[HSE12] VSbO5 [C2/c], neutral Sb-on-V antisite, 28-atom cell: computed largest energy gap near the Fermi level = 4.252 eV, computed energy gap between occupied and unoccupied states = 4.252 eV